With DFT (PBE), we obtain for Bi3AlN4 (P-43m) (in the unit cell of Y3AlN4) a calculated electronic band gap of 0.00 eV.
Calculations on a sheet of TaS2 with DFT (r2SCAN) yield a WF of 5.07 eV.
Calculations on LuYO3 (P3m1) (-0.5% uniaxial strain along [11-20]) with DFT (PBE) yield an average volume per atom of 13.4 Å³ per atom.
With PBE+D3(BJ), we obtain for ordered Cd0.5Hg0.5Br2 (P-4m2) (-0.75% equibiaxial strain in (001)) a perpendicular strain ε⊥ along the (001) normal of 1.213 %.
Calculations on GeSi11 (C222) with GFN1-xTB (tight binding) yield an average volume per atom of 17.0 Å³ per atom.
With DFT (LDA), we obtain for ZrZn3 (Pm-3m) an average volume per atom of 15.5 Å³ per atom.
With DFT (PBEsol), we obtain for TiMoN2 (Pmm2) a longest N bond length in the first coordination shell of 2.154 Å.
Calculations on a 2D slab of ordered WS1.5Se0.5 (+2% uniaxial strain along the shortest lattice vector) with hybrid DFT (HSE06) yield a calculated electronic band gap of 2.18 eV.
Calculations on a 2D slab of GeS (germanium monosulfide) (both in-plane lattice constants changed by -1.2%) with DFT (r2SCAN) (remark: doubtful) yield a conduction-band effective mass of 0.57 m0.
With DFT (PBE), we obtain for ordered AlP0.5As0.5 (P-4m2) (+1.2% equibiaxial strain in (001)) a strain energy of 2.255 meV atom⁻¹ and a mean in-plane normal stress in the tension-positive convention of 1.355 GPa.
With SCAN, we obtain for BaPbSn2O6 (P4/mmm) (P4/mmm order with 33% unlike pairs) a calculated electronic band gap of 1.23 eV.
Calculations on TiSn3Se8 (C2/m) with SCAN (remark: doubtful) yield a mean density of states in a window of roughly ±0.4 eV centred on EF of 0.169 states/eV per atom.
With LDA (VWN), we obtain for Ni2MnGa (Fm-3m) a net spin moment of 1.01 Bohr magnetons per atom. As measured, it has a saturation moment per atom of 1.05 μB.
Calculations on Zr10Al6O (P-31m) (-1.2% biaxial strain in the (11-20) plane) with DFT (r2SCAN) yield a mean density of states in a window of roughly ±0.4 eV centred on EF of 0.782 states/eV per atom.
Calculations on VNbS2Se2 (P3m1) (in the unit cell of MoNbS2Se2) with r2SCAN+D3(BJ)-ATM yield a mean density of states in a window of roughly ±0.2 eV centred on EF of 0.458 states/eV per atom, a spin polarization P close to the Fermi level of 8.61 % and a max. atomic spin moment ms of 0.946 μB.
With MACE-MPA-0 (machine-learned potential), we obtain for Cu2CdSnO4 (P312) (+2% biaxial strain in the (10-10) plane) an average volume per atom of 14.8 Å³ per atom.